{"formula": "the gas-phase dissociation WF5(SMe)⁺ → WF5 + SMe⁺", "xc": "ωB97M-V//ωB97X-D3(BJ)", "remark": "not checked against measurements", "dissociation energy at 0 K [eV]": 1.96}
{"formula": "wurtzite Ga0.75Sc0.25N with Al on 16.7% of the cation sites", "case": "stress-free, one quasi-random Ga28Sc12Al8N48 cell, uniform polarization reversal through the layered hexagonal structure", "xc": "HSE06 on r2SCAN+rVV10 geometries", "remark": "not checked against measurements", "switching barrier [meV per formula unit]": 243.5}